Simulation summary

Compound; Case; Functional; Remark; Result
InGaZnO4 with an amorphous structure; "O atom (bonded to 1 In, 1 Ga and 2 Zn; 3.45 Å from the defect) at an O vacancy (charge 0; the missing O was bonded to 1 In, 1 Ga and 2 Zn; nearest metals Zn at 1.5 Å, Ga at 2.0 Å, Zn at 2.3 Å, In at 2.9 Å and Ga at 3.3 Å)"; LAK on r2SCAN geometries; "such values missed their lab check; a learned potential made the glass"; ¹⁷O QCC (C_Q) -1.19 MHz
α-cristobalite SiO2(101) terminated by 4.9 non-geminal single silanol groups per nm²; "reaction O-VOCl2* + H2O → O-VOCl(OH)* + HCl (co-reactant's ligand exchange; following O-H* + VOCl3 → O-VOCl2* + HCl; the grafted V is bonded to one O of the surface), 1.63 nm² supercell"; transition-state theory on ωB97M-V//r2SCAN+rVV10; "r2SCAN+rVV10 missed its lab check on barriers; the products lie above the transition state"; "log rate (base 10, s⁻¹ per free site) with the gas at 1 Torr as the initial state, at 100 °C -0.3; log rate (base 10, s⁻¹ per free site) with the gas at 1 Torr as the initial state, at 200 °C -0.1; log rate (base 10, s⁻¹ per free site) with the gas at 1 Torr as the initial state, at 300 °C 0.1; log rate (base 10, s⁻¹ per free site) with the gas at 1 Torr as the initial state, at 400 °C 0.2; base-10 logarithm of the rate constant (s⁻¹) at 100 °C, with the adsorbed state as the initial state 3.2; base-10 logarithm of the rate constant (s⁻¹) at 200 °C, with the adsorbed state as the initial state 4.9"
a free-standing (100) film of 6 cation layers cut from monoclinic (P21/c) Hf0.5Zr0.5O2; Hf and Zr in alternate planes, with 1 HCl taken up on each face per 27 Å² cell; r2SCAN on r2SCAN+rVV10 geometries; "not checked against measurements; sensitive to the arrangement of H"; vacuum-level difference ΔE_vac between the two sides (absolute value) 0.04 eV
bare monoclinic WO3(001); ordered monolayer of the thiol C12H26S (R-SH → RS* + H*, R = dodecyl, H* on a surface anion), 3.69 molecules per nm², 2 per cell; optB88-vdW on rev-vdW-DF2 geometries; "this kind of calculation missed its lab check; such changes were mostly too negative; protons moved, so the layer isn't quite the equation's product"; ΔWF upon coating (vacuum-level offset, band bending not included) -1.84 eV